Calculated properties

[r²SCAN] Fe6Mg2SnPb3 [Imm2, No. 44], pressure: 9 GPa: net magnetic moment = 1.15 μB/atom
[HSE] Pu4BiSb3 [Pm-3m, No. 221]: net magnetic moment = 2.51 μB/atom
[r²SCAN] graţianite (MnBi2S4), alternating spin-up and spin-down (001) planes: net magnetic moment = 0.00 μB/atom
[r²SCAN] CrPSiO [Pmc21, No. 26], parallel magnetic moments: net magnetic moment = 1.11 μB/atom